Computed values

## InAlPSb (space group #25), -1.5% isotropic strain within the (010) plane
SevenNet-l3i5+D3(BJ) (machine-learned potential) results
atomic volume: 26.6 Å^3/atom